Computed values

At the vdW-DF-cx level, As5Te4 in P-3m1 shows a formation energy of 0.0 eV per atom.
At the strained cells' levels (r²SCAN, without spin-orbit coupling) level, NaInTe2 in I-42d (temperature: 300, bands: hse06, carriers: electrons, doping: 19) shows an electrons' deformation potential of 2.7 eV.
At the Boltzmann equation in r²SCAN, with Hf's mass set to 91.2 level, HfZrO4 in I-4m2 (temperature: 300, mass of: Hf, mass: 91.2) shows a share of the lattice thermal conductivity that is tunnelling between modes at 300 K by the Boltzmann equation in r2SCAN, with one element's mass changed of 6.60 %, a share of the heat-carrying phonons' scattering that is by four-phonon collisions at 300 K by the Boltzmann equation in r2SCAN, with one element's mass changed of 11.3 %, a free path beyond which half of the heat is carried at 300 K by the Boltzmann equation in r2SCAN, with one element's mass changed of 28.4 nm, a lattice thermal conductivity along a at 300 K by the Boltzmann equation in r2SCAN, with one element's mass changed of 15.50 W/(m K), a lattice thermal conductivity along b at 300 K by the Boltzmann equation in r2SCAN, with one element's mass changed of 15.50 W/(m K) and a lattice thermal conductivity along c at 300 K by the Boltzmann equation in r2SCAN, with one element's mass changed of 7.81 W/(m K).
At the r²SCAN+rVV10 level, Bi9Sb4As3 in R3m shows a volume of 32 Å³ per atom.
At the DFT-r2SCAN level, the (001) surface of LaYO2Te in I4mm (remark: may be polar) shows a surface energy of 1.5 J/m².
At the DFT (LDA) level, YGe3 in Cmcm shows a bulk modulus of 89 GPa.
According to r²SCAN with independent particles and HSE06's gap, where absorption reaches 1 per μm, Ga6TeSe4S4 in Pmmn (remark: by direct transitions alone, 0.44 eV above the indirect gap) has a photon energy at which absorption reaches 1 per μm of 1.84 eV.
According to DFT-HSE06, SrLa2O4 in Fd-3m has a lattice thermal conductivity in its best direction at 300 K by the Boltzmann equation in HSE06 of 7.82 W/(m K).